First-principles data

Measurements on Cu2CdSiS4 (Pmn21) find a band gap of 2.45 eV (wurtz-stannite, 300 K, indirect). r²SCAN+rVV10 predicts that Cu2CdSiS4 [Pmn21] has a calculated energy gap of 1.45 eV.
HSE predicts that SrHgO2 [R-3m] has a calculated energy gap of 3.97 eV.
HSE gives PrInO3 [Pnma] (remark: 4f levels left out) a calculated energy gap of 4.28 eV.
DD-RSH-CAM gives delafossite KErSe2 (remark: 4f levels left out) a calculated energy gap of 3.31 eV.